Simulation summary

At the AM05 level, neutral V$_\text{Nb}$ (site 2 of 5) in Nb$_{14}$MoRh (space group P4/mmm) (32-atom cell) shows a DOS near E$_{F}$ (about ±0.4 eV) of 1.001 states/eV per atom.